formula & space group & theory & result \\
\hline
YbGeN2 & I-42d & HSE06 & calculated E_g^dir 1.90 eV \\
ZnPdScF7 & P-1 & r2SCAN+rVV10 & net spin moment 0.00 Bohr magnetons per atom \\
Au2HgAs2 & C2/m & r2SCAN+rVV10 & cell volume per atom 23.0 Å³ per atom \\
NaI & P63/mmc & r2SCAN & net spin moment 0.00 Bohr magnetons per atom \\
Be3WMo2N6 & P3m1 & AFQMC on cohesion (with the RPA's size correction) & AFQMC cohesive energy 6.03 eV atom⁻¹; correlation fraction of the cohesive energy (E_coh^corr/E_coh) 58 % \\
MgAl3GeN5 & P21 & r2SCAN & theoretical density 3.78 g/cm^3; energy relative to competing phases 19 meV atom⁻¹; cohesive energy E_c 5.28 eV atom⁻¹ \\
ScOsO4 & I-4m2 & HSE06 & calculated VBM–CBM gap 1.77 eV \\
Sr3BiMnFeTa2O12(110) & Cc & r2SCAN & surface energy σ 1.11 J/m2 \\
Sc2Ge2Te5 & P1 & r2SCAN+rVV10 & theoretical density 5.64 g/cm^3; energy relative to competing phases 19 meV atom⁻¹; cohesive energy E_c 4.04 eV atom⁻¹ \\
CuNOF4 & Cc & r2SCAN+U & cell volume per atom 11.8 Å³ per atom \\
CrGe3 & Pmma & r2SCAN & theoretical density 5.39 g/cm^3; energy relative to competing phases 97 meV atom⁻¹; cohesive energy E_c 3.69 eV atom⁻¹; total density of states (TDOS) at E_F 0.06 per eV per atom \\
MgSn2VO6 & R-3 & r2SCAN+U & theoretical density 5.89 g/cm^3; energy relative to competing phases 82 meV atom⁻¹ \\